First-principles data

r2SCAN+rVV10 predicts that the reaction Ga-O + H2 → Ga-H + H-O of one molecule with one Ga-O bond in Ga₂O₃ in the amorphous state (in the pre-reaction complex at one representative 1.92 Å Ga–O bond, attacked Ga coordinated by 5 O, leaving O by 3 Ga at 113° and 115° to that bond) (remark: a learned potential made the glass) has a Bader charge on the attacked Ga atom of 1.97 e, an atoms-in-molecules (AIM) net charge of the leaving oxygen of -1.30 e, a Bader effective charge of the attacking H atom from the molecule of -0.04 e and a Bader charge on the transferred H atom of 0.02 e.